DFT results

TiTa₂NbAl₁₂ in Pmmm, orthorhombic, neutral Nb_Al (site 1 of 6), supercell size: 32 atoms, reference: pure elements by GGA-PBE -> formation energy 0.76 eV
Li₂MnNiO₄ in I4̄m2, tetragonal, neutral Ni_Mn, supercell size: 32 atoms, reference: pure elements by GGA-PBEsol (remark: doubtful: it includes the strain energy of another functional's geometry) -> formation energy 2.59 eV
CaMgNi4 in F-43m, neutral B interstitial, 24-atom cell, from the pure elements by PET-OMat-S (machine-learned potential) -> formation energy 0.81 eV
InGa₄Al₂Sb₇ in P1, triclinic, neutral Al_Sb (site 5 of 7), supercell size: 28 atoms, reference: pure elements by GGA-PBE -> formation energy 1.61 eV
Ge3C2S2 in P3, neutral S vacancy (3-fold site), 28-atom cell, from the pure elements by SevenNet-0 (machine-learned potential) (remark: doubtful: the cells may differ in a second way, such as a distortion that only some of them made, so their differences needn't come from the stated change) -> formation energy 0.24 eV
InGaP2 in P3m1, neutral P-on-In antisite, 36-atom cell, from the pure elements by r2SCAN+D4 -> formation energy 2.13 eV
ordered Hf₀.₇₅Zr₀.₂₅O₂ in Pmm2, orthorhombic, neutral V_O (site 6 of 6), supercell size: 24 atoms, reference: pure elements by r2SCAN meta-GGA (remark: doubtful: it includes the strain energy of another functional's geometry) -> formation energy 6.73 eV
Fe₃CoNi₈ in Cmmm, orthorhombic, neutral Co_Fe (next to 2 Co and 10 Ni), supercell size: 24 atoms, reference: pure elements by GGA-PBE -> formation energy 0.45 eV
Ni₃RuSi₈ in Pm3̄m, cubic, neutral V_Si, supercell size: 24 atoms, reference: pure elements by r2SCAN meta-GGA -> formation energy 1.75 eV
Si₃As₄ in P4̄3m, cubic, neutral As_Si, supercell of 28 atoms, under silicon-rich conditions by PBE+D3(BJ) (remark: doubtful: it includes the strain energy of another functional's geometry) -> formation energy 0.72 eV
LiBiCl₂Br₂ in Cmmm, orthorhombic, neutral Br_Cl, supercell size: 24 atoms, reference: pure elements by DFT-LDA (remark: doubtful: it includes the strain energy of another functional's geometry) -> formation energy 0.22 eV
ZrTa4C5 in C2/m, neutral O interstitial, 30-atom cell, from the pure elements by r2SCAN meta-GGA -> formation energy 1.48 eV
Sc₃Al₂GaN₆ in R3, rhombohedral, neutral Ga_Sc, supercell size: 24 atoms, reference: pure elements by AM05 (remark: doubtful: it includes the strain energy of another functional's geometry) -> formation energy 2.17 eV
IrWO₅ in Amm2, orthorhombic, neutral V_W, supercell size: 28 atoms, reference: pure elements by r2SCAN meta-GGA -> formation energy 9.80 eV
ordered W₀.₅Mo₀.₅O₃ in P4mm, tetragonal, neutral V_W, -1.6% biaxial (001) strain, 32-atom supercell, elemental reference states by GGA-PBEsol -> formation energy 18.04 eV
Ti3GeO8 in Cm, neutral O vacancy (site 4 of 8), 36-atom cell, from the pure elements by MACE-MPA-0 (machine-learned potential) -> formation energy 3.93 eV